{"compound": "single Ne atom on free-standing graphene with a divacancy whose 4 edge carbons are substituted by N", "method": "transition-state theory on HSE06-D3(BJ) on r2SCAN+rVV10 geometries", "remark": "not checked against measurements; rough, by a factor of ten or more; no tunnelling", "log10 of the permeation rate per pore in s⁻¹ from the gas at 1 bar and 25 °C": -51.2, "log10 of the permeation rate per pore in s⁻¹ from the gas at 1 bar and 400 °C": -19.4}
{"compound": "isolated Br atom on unsupported graphene containing an SW(55-77) defect", "method": "transition-state theory on rev-vdW-DF2 on r2SCAN+rVV10 geometries", "remark": "not checked against measurements; bonds of the sheet break open; the atom probably desorbs more easily than it passes; rough, by a factor of ten or more; no tunnelling", "log₁₀ of the rate in s⁻¹ of crossing the membrane's permeation barrier from the landing site (T = 25 °C)": -112.7, "log₁₀ of the rate in s⁻¹ of crossing the membrane's permeation barrier from the landing site (T = 400 °C)": -43.7}
{"compound": "one H2 molecule on free-standing graphene with a four-atom hole (one C and its three neighbours)", "method": "transition-state theory on rev-vdW-DF2 on r2SCAN+rVV10 geometries", "remark": "not checked against measurements; rough, by a factor of ten or more; no tunnelling", "log10 of the permeation rate per pore in s⁻¹ from the gas at 1 bar and 25 °C": -15.6, "log10 of the permeation rate per pore in s⁻¹ from the gas at 1 bar and 400 °C": -3.3}
{"compound": "single F atom on free-standing single-layer 1H-WSe2 with a monovacancy in the upper Se plane", "method": "transition-state theory on HSE06-D3(BJ) on r2SCAN+rVV10 geometries", "remark": "not checked against measurements; bonds of the sheet break open; the atom probably desorbs more easily than it passes; rough, by a factor of ten or more; no tunnelling", "log10 of the escape rate through the sheet in s⁻¹ from where it lands coming from above, T = 25 °C": -76.5, "log10 of the escape rate through the sheet in s⁻¹ from where it lands coming from above, T = 400 °C": -26.8}
{"compound": "one He atom on free-standing monolayer hexagonal BN containing one divacancy", "method": "transition-state theory on rev-vdW-DF2 on r2SCAN+rVV10 geometries", "remark": "not checked against measurements; rough, by a factor of ten or more; no tunnelling", "log10 of the permeation rate per pore in s⁻¹ from the gas at 1 bar and 25 °C": -29.4, "log10 of the permeation rate per pore in s⁻¹ from the gas at 1 bar and 400 °C": -9.2}
{"compound": "one O atom on free-standing monolayer 1H-MoS2 with two S vacancies, one in each face and as close as they can be", "method": "transition-state theory on RPBE-D3(0) on r2SCAN+rVV10 geometries", "remark": "not checked against measurements; bonds of the sheet break open; only between two bound sites, not for getting free; assumes that the spin changes freely; leaving the opening costs more; rough, by a factor of ten or more; no tunnelling", "log₁₀ of the rate in s⁻¹ of crossing the membrane's permeation barrier from the landing site (T = 25 °C)": -10.0, "log₁₀ of the rate in s⁻¹ of crossing the membrane's permeation barrier from the landing site (T = 400 °C)": 2.9}